Crystal; Space group; Case; Functional; Shortest W–B bond length, q = +2 [Å]; Shortest W–B bond length, q = +1 [Å]; Shortest W–B bond length, q = 0 [Å]
cubic BAs; F-43m; interstitial W; DD-RSH-CAM; 2.09; 2.09; 2.07